| Formula | Symmetry | Functional | Mean bond length between the O site and its 4 nearest neighbours [Å] |
|---|---|---|---|
| Cu2CdSiO3Se | Cm | r²SCAN | 2.041 |
| Co₂SbAsO₂ | P2₁ | HSE06 | 2.071 |